Simulation summary

[PET-OMat-S (machine-learned potential)] RuW3 (No. 10): V/N = 15.7 Å3/atom
[optB88-vdW] AsGa2N (No. 160): density of electronic states g(E) within roughly 0.2 eV on either side of the Fermi level = 0.135 states/eV per atom